First-principles data

Ta(NMe2)5 adsorbed on hydroxylated monoclinic ZrO2(-111), with 4.5 bridging OH per nm², molecular adsorption, coverage 0.75 nm⁻² | HSE06-D3//r2SCAN+rVV10 (remark: not checked against measurements; at best metastable, as a reacted form is lower in r2SCAN+rVV10; a bond of the surface opens) | adsorption energy, negative when adsorption is favourable: -1.79 eV
free-standing (101) slab of tetragonal (P42/nmc) HfO$_2$ with 5 cation layers, hkl in the 3.6 × 3.6 × 5.2 Å cell setting, 4 H$_2$O/45 Å² adsorbed on each face | LDA on r2SCAN+rVV10 geometries (remark: not checked against measurements; it may have no barrier to the lower form; only metastable) | E − E$_{ref}$ (ref.: bulk monoclinic P21/c with isolated H$_2$O at 0 K): -101.7 meV per cation
isolated neutral V–Sb diatomic system, energy: CM frame, scattering: classical, potential: repulsive part, state: lowest found | scalar-relativistic CCSD(T) (remark: not checked against measurements) | cross section for momentum transfer at an energy of 100 eV: 4.64 Å² | cross section for momentum transfer at an energy of 300 eV: 2.82 Å² | cross section for momentum transfer at an energy of 1000 eV: 1.46 Å² | cross section for momentum transfer at an energy of 3000 eV: 0.755 Å²
MoOF adsorbed on Mo(321) | detailed balance with unit sticking on r2SCAN+rVV10//rev-vdW-DF2 (remark: the same calculation in rev-vdW-DF2 missed its lab check on binding energies) | log10 k$_{des}$ (s⁻¹) at 200 °C: -49.9 | log10 k$_{des}$ (s⁻¹) at 300 °C: -38.0 | log10 k$_{des}$ (s⁻¹) at 400 °C: -29.6